Calculated properties

## monoclinic Fr3At2IBr3Cl3 (Cm, #8)
DFT (PBEsol) results
enthalpy of formation: -1.19 eV atom⁻¹

## orthorhombic Sn2Al2Se3S (Fmm2, #42)
hybrid DFT (HSE06) results
enthalpy of formation: -0.69 eV atom⁻¹